First-principles data

According to HSE06@PBE, Ge3SiO8 (space group P2) has a calculated width of the largest electronic gap close to EF of 4.386 eV and a calculated occupied-unoccupied gap of 4.386 eV.